monoclinic ZrO2, Rh at the Zr position (RhZr), charge +2, spin 3/2, about C1 symmetry | DD-PBE0 on HSE06 geometries (remark: a lower, rearranged state exists) | total oxygen spin population: 1.91 electrons | total rhodium spin population: 1.12 electrons | total zirconium spin population: -0.03 electrons